Simulation summary

compound, space group, system, method, remark, result
orthorhombic Si2CN4, "Aea2, #41", yttrium at the carbon position (Y_C), r2SCAN with HSE06 band edges, less sure for a partly filled d or f shell; the host's gap may be too narrow; this method missed its lab check, E(0/-1) - E_VBM 2.74 eV; E_CBM - E(0/-1) 3.04 eV
the reaction Ti(CH3)Cl2* → TiCl2* + CH3* on Si/Ti-terminated Ti5Si3(0001), -, -, optB88-vdW//rev-vdW-DF2, this method puts whole depositions too far uphill; the program warned about an electronic state, "reaction energy relative to isolated adsorbed species, without coadsorbate interactions -0.57 eV"